Calculated properties

## tetragonal Ba2RuSnO6 (P4/mmm, No. 123), at the lattice parameters of Sr2RuSnO6
DFT-PBE results
mean distance to the nearest neighbour: 2.171 Å
mean distance from the Ba site to its 12 nearest neighbours: 2.856 Å

## hcp Au (P6$_{3}$/mmc)
revPBE+D3(BJ) results
remark: without LO-TO splitting
highest zone-center phonon: 158 cm-1

## Bi3AsO7 (P-1), +1% biaxial strain in the (001) plane
DFT-PBE results
remark: doubtful
hole mass (harmonic mean over directions): 1.847 m_e

## Si$_{5}$C$_{3}$ (P$\bar{4}$3m), biaxially strained by -1.5% in the (001) plane
PET-OMat-S (machine-learned potential) results
remark: without LO-TO splitting
highest zone-center phonon: 697 cm-1

## GaB$_{3}$N$_{2}$As$_{2}$ (Pmm2)
rVV10 results
formation energy: 0.2 eV/atom

## Li$_{2}$TaNbO$_{6}$ (R$\bar{3}$), under 8 GPa pressure
DFT-PBE results
electron effective mass: 0.66 m_e

## Li$_{4}$SrSe$_{2}$Br$_{2}$ (P4/mmm)
HSE06@PBE results
theoretical smallest direct gap: 3.697 eV

## InGaN$_{2}$ (P3m1), P3m1 ordered phase, 38% dissimilar pairs
DFT (LDA) results
energy relative to the P3m1 order with 25% unlike pairs: -0.392 meV/atom